1. WPd3 [P63/mmc]: PET-OMat-S (machine-learned potential) shear modulus (VRH average) 77.96 GPa, E_Hill 209.5 GPa, second-order elastic constant C11 340.1 GPa, second-order elastic constant C12 181.2 GPa, second-order elastic constant C13 147.6 GPa, second-order elastic constant C33 376.9 GPa
2. ordered Ga0.2Sc0.6Al0.2N [P1]: PBEsol shear modulus (VRH average) 52.28 GPa, E_Hill 141.6 GPa, ω_max(Γ) of the simulation cell 635.7 cm^-1, mixing energy relative to GaAl4N5 and GaSc4N5 in the I-4 structure 33.14 meV/atom, Voigt-Reuss-Hill Poisson ratio ν_VRH 0.354, longitudinal sound velocity v_l (polycrystalline) 7.706 km/s
3. BaRaCaSO6 [F-43m]: PET-MAD-S 1.6 (machine-learned potential) shear modulus (VRH average) 84.38 GPa, E_Hill 207.5 GPa, second-order elastic constant C11 229.5 GPa, second-order elastic constant C12 77.29 GPa, second-order elastic constant C44 90.39 GPa, Voigt-Reuss-Hill Poisson ratio ν_VRH 0.230
4. ordered HgS0.8Se0.2 [Imm2]: Stillinger-Weber (force field) shear modulus (VRH average) 22.99 GPa, E_Hill 61.69 GPa, Voigt-Reuss-Hill Poisson ratio ν_VRH 0.341, longitudinal sound velocity v_l (polycrystalline) 3.493 km/s, aggregate shear-wave velocity V_S 1.714 km/s, Debye temperature derived from elastic moduli 194.3 K
5. CuAlS2 [P-4m2]: PBEsol shear modulus (VRH average) 34.77 GPa, E_Hill 92.61 GPa, second-order elastic constant C11 154.0 GPa, second-order elastic constant C12 50.98 GPa, second-order elastic constant C13 75.13 GPa
6. Ga4Al2N3P3 [P3m1]: PBEsol shear modulus (VRH average) 62.15 GPa, E_Hill 158.3 GPa, second-order elastic constant C11 198.3 GPa, second-order elastic constant C12 73.16 GPa, second-order elastic constant C13 65.78 GPa, second-order elastic constant C33 246.1 GPa
7. Li5InF8 [I-4m2]: PBEsol shear modulus (VRH average) 33.97 GPa, E_Hill 88.91 GPa, Voigt-Reuss-Hill Poisson ratio ν_VRH 0.309, longitudinal sound velocity v_l (polycrystalline) 5.717 km/s, aggregate shear-wave velocity V_S 3.006 km/s
8. BeAg2SnTe4 [I-4]: MACE-MPA-0 (machine-learned potential) shear modulus (VRH average) 14.02 GPa, E_Hill 37.70 GPa, second-order elastic constant C11 51.39 GPa, second-order elastic constant C12 34.78 GPa, second-order elastic constant C13 34.94 GPa, second-order elastic constant C33 50.92 GPa